First-principles data

At the CCSD(T)//PBE0-D3(BJ) level, the gas-phase reaction PdMe2(tmeda) → PdMe(tmeda) + Me (tmeda: tetramethylethylenediamine) (remark: not checked against measurements) shows a bond dissociation enthalpy, ΔH_298 of 271.0 kJ mol⁻¹.

According to DD-RSH-CAM, potassium at an interstitial site (K_i) in anatase (TiO2) (remark: a lower state may be missing; this method missed its lab check) has a (+1/0) level relative to the valence band maximum of 4.21 eV and a (+1/0) level's depth below the conduction band minimum of 0.45 eV.

According to r²SCAN+rVV10, the etch step (*N)2SiF2 + HF(g) + H2O(g) → (*N)SiF3 + *NH + H2O(g) (HF breaking the Si-N back bond, with H2O as the proton's relay; once the site has reacted with 1 HF) on Si3N4 (amorphous, surface F: 4.3 nm⁻², surface NH: 4.3 nm⁻²) (reacting Si: initial d(Si-F) = 1.58, 1.58 Å, d(Si-N) = 1.72, 1.74 Å, 1.72 Å bond broken, 1.16 nm² supercell) (remark: one patch of a glass that a learned potential made; one site of one small amorphous model; the surface is metastable, as it has a lower form) has a theoretical electronic gap of the starting thin slab model, counting surface states of 4.18 eV.

At the LAK on r²SCAN geometries level, an O atom (neighbours Ga at 1.91 Å (which has 4 O), Ga at 1.91 Å (4 O), Zn at 2.01 Å (3 O), Zn at 2.14 Å (4 O); 2.68 Å from the defect) at an O vacancy holding one H (charge +1; as H on metal; the missing O was bonded to 1 Ga and 3 Zn; nearest metals Zn at 1.7 Å, Zn at 1.8 Å, Zn at 2.6 Å, Ga at 3.2 Å and Ga at 3.2 Å) in amorphous gallium zinc oxide with an atomic Ga:Zn ratio of 1:1 (remark: such values missed their lab check; a learned potential made the glass; includes a lasting rearrangement of the glass) shows a ¹⁷O quadrupole coupling constant (C_Q) of 2.55 MHz and an EFG asymmetry parameter η of 0.84.

According to ωB97M-V//ωB97X-D3(BJ), the electron-attachment-induced cleavage of vapor-phase OsI2 into neutral OsI and the atomic iodine anion (remark: not checked against measurements; includes a large, rough spin-orbit shift) has a 0 K thermochemical limit for the reaction of -0.02 eV.

At the RPBE//rev-vdW-DF2 level, the reaction Ni(acac)* + H* → Ni* + Hacac* on Ni(111) (Hacac: acetylacetone (enol), acac: acetylacetonate) (remark: this method puts whole depositions too far uphill) shows a reaction energy E_rxn, non-interacting separate adsorbates of 1.63 eV.

According to ωB97X-D3(BJ), the transition state of the gas-phase silylation MoOCl3 + SiH4 → MoO(SiH3)Cl2 + HCl (doublet path) has a distance between the Mo and Cl atoms of the bond being broken of 2.50 angstrom, a Mayer bond order of the breaking Mo–Cl bond of 0.59, a distance between the H and Si atoms of the bond being broken of 2.00 angstrom, a Mayer bond order of the breaking H–Si bond of 0.17, an interatomic distance R(Mo-Si) of the incipient bond of 2.63 angstrom and a forming-bond Mo-Si Mayer BO of 0.78.

According to r2SCAN, MnP-type PdSi(010) with one adsorbed C atom per cell (137 Å² surface cell) (remark: not checked against measurements) has a k∥-conserving fraction of electron reflection of 0.56 and a fraction of electrons undergoing interband reflection of 0.54.

According to transition-state theory on r²SCAN+rVV10 with PBEsol's prefactor, a single Rh adatom at an Bi-substituted B-type step of Rh(111), with every second edge atom replaced by Bi (remark: this method missed its lab check on barriers; the slab's magnetism may be an artefact; the added element's arrangement is assumed; only a scale, as the barrier is under 3 kT) has a hop frequency per pathway on the terrace at 400 °C of 1.1e+11 s⁻¹.

At the scalar-relativistic r²SCAN level, the Mg + Lu system (two neutral atoms in free space) (energetically most favorable electronic state identified) shows an energy of the next electron configuration found above the lowest at 0.3 Å separation of 0.64 eV, an energy of the next electron configuration found above the lowest at 0.35 Å separation of 0.56 eV, an energy of the next electron configuration found above the lowest at 0.4 Å separation of 0.37 eV, an energy of the next electron configuration found above the lowest at 0.45 Å separation of 0.23 eV, an energy of the next electron configuration found above the lowest at 0.5 Å separation of 0.13 eV and an energy of the next electron configuration found above the lowest at 0.6 Å separation of 0.51 eV.

According to HSE06 on r²SCAN geometries, an O atom (bonded to 2 In and 2 Zn at 1.99 to 2.63 Å) in a-InGaZnO4 at a low density of 5.24 g/cm³ (sample 7, generated by quenching, no defect introduced) (remark: such values missed their lab check; a learned potential made the glass) has a ¹⁷O quadrupole coupling constant (C_Q) of 2.19 MHz.

At the RPBE//rev-vdW-DF2 level, the CoH(PF3)4* + H* → Co(PF3)4* + H2* step on the (110) surface of CoAl with mixed Al/Co termination (remark: this method puts whole depositions too far uphill) shows a reaction energy E_rxn, non-interacting separate adsorbates of 0.97 eV.

At the r2SCAN level, a nitrogen-site vacancy (V_N) in Si2N2O [Cmc21] (total magnetization (μB): 0 for q = +1, 1 for q = 0) (remark: the same atoms are lower as another defect; from an extrapolated curve; such barriers missed their lab check, and real ones can be far lower) shows a classical electron-capture energy barrier from the crossing of the configuration-coordinate curves, initial charge +1 of 0.66 eV.

At the RPBE//r²SCAN+rVV10 level, the etch step *WCl4 + *Cl → WCl5(g) (the W is an adatom, and takes Cl from the terrace) on W(110) with 0.9 Cl per nm² on its terrace (1.13 nm² cell) (remark: not checked against measurements; its electronic state is in doubt) shows a reaction energy to the adsorbed product in its lowest form found of 0.63 eV.

At the r²SCAN+rVV10 level, magnesium-doped ZrO2 in the polar Pca2_1 phase, Mg on 3.12% of cation sites with compensating V_O on 1.56% of O sites ((001)-oriented film at +3% biaxial strain, single Zr31MgO63 special quasirandom structure) shows a Born effective charge Z* of Mg (average) of 2.24 e, a Born effective charge Z* of Zr (average) of 5.33 e and a Born effective charge Z* of O (average) of -2.66 e.

According to PBEsol, bismuth at the coincidence-lattice interface of copper (111) with the nitrogen-terminated (0001) face of WC-type TaN (A = 0.66 nm² per solute, coincidence lattice of 4:3 surface meshes, azimuthal rotation 30°, TaN strained by -0.6% and -0.6%) (remark: the same calculation in r2SCAN missed its lab check; an idealized interface, with no sites tried inside the TaN; the fracture surfaces are metastable) has a change in Griffith work of interfacial separation per solute atom (Rice-Wang, negative if embrittling), solute on the copper fracture surface of -2.72 eV.

According to a collision-limit estimate on PBE0-D3(BJ), the gas-phase reaction ScCp2(NHMe) → ScCp2 + NHMe (remark: not checked against measurements) has a log₁₀ of the upper-bound high-pressure-limit rate coefficient in s⁻¹ at 200 °C of -17.5, a log₁₀ of the upper-bound high-pressure-limit rate coefficient in s⁻¹ at 300 °C of -11.0 and a log₁₀ of the upper-bound high-pressure-limit rate coefficient in s⁻¹ at 400 °C of -6.5.

At the HSE06 on r²SCAN geometries level, an O atom (bonded to 1 In, 1 Ga and 1 Zn; 2.77 Å from the defect) at an O vacancy (charge 0; the missing O was bonded to 2 Ga and 1 Zn; nearest metals Ga at 1.4 Å, Ga at 1.4 Å, Zn at 2.1 Å, In at 3.1 Å and Zn at 3.2 Å) in non-crystalline In–Ga–Zn oxide with [In]:[Ga]:[Zn] = 1:1:2 (remark: such values missed their lab check; a learned potential made the glass) shows a ¹⁷O quadrupole coupling constant (C_Q) of 5.42 MHz.

According to PBEsol, Y/Nb co-substituted HfO2 (monoclinic, P21/c) with cation fractions of 6.25% and 6.25%, respectively (on a (001) polar-phase template at +2% epitaxial strain, in its own energetically favored orientation, one Hf28Y2Nb2O64 quasirandom configuration) (remark: not checked against measurements) has a shortest pseudocubic lattice parameter of 5.124 angstrom, an intermediate axis length of the pseudocubic unit cell of 5.130 angstrom and a pseudocubic long-axis length of 5.341 angstrom.

According to G₀W₀@r²SCAN + r²SCAN relaxation energies, rhodium on the silicon site (Rh_Si) in 4H-SiC (site 2b, first coordination shell 4 × C, average site–C distance 1.89 Å) (remark: less sure for a partly filled d or f shell; the host's gap may be too narrow; not converged with the cell's size; not checked against measurements) has a (+1/0) level relative to the valence band maximum of 1.75 eV.

At the transition-state theory with Eckart tunneling on ωB97M-V//ωB97X-D3(BJ) level, the formation of SiHCl2SiClF2 from SiHCl3 and SiF2 via gas-phase insertion (remark: this method missed its lab check on rates; may be far slower at low pressure) shows a log10 rate constant (cm3 molecule-1 s-1, 100 °C, high-P limit) of -24.9, a log10 rate constant (cm3 molecule-1 s-1, 200 °C, high-P limit) of -22.7, a log10 rate constant (cm3 molecule-1 s-1, 300 °C, high-P limit) of -21.3 and a log10 rate constant (cm3 molecule-1 s-1, 400 °C, high-P limit) of -20.2.

According to ωB97M-V//PBE0-D3(BJ), the gas-phase reaction Ti(CH3CH(CH3)O)4 → Ti(CH3CH(CH3)O)3(CH3CHO) + CH3 (remark: not checked against measurements) has a reaction enthalpy ΔrH at T = 298 K of 354.2 kJ mol⁻¹.

At the rev-vdW-DF2 with HSE06 band edges level, carbon on the indium site (C_In) in InAl7N8 [Cm] (atomically ordered alloy, each species in equilibrium with its pure elemental phase) (remark: not checked against measurements) shows a defect formation energy at mid-gap of 1.89 eV and a stable charge state q at midgap EF of 1 e.

At the RPBE level, Mo self-diffusion along the coincidence interface of Mo(110) with N-terminated WC-type TaN(0001) (matched at 15:14 surface cells, rotated by 0.4°, TaN strained by 1.4% and -0.7%) (remark: the same calculation in r2SCAN missed its lab check; an idealized interface; may depend on the cell's width) shows an activation energy in the easiest direction minus the bulk value of -0.90 eV.